Y$_2$GeI$_2$ in R$\bar{3}$m, (0001) surface / r²SCAN+rVV10 / IP 4.74 eV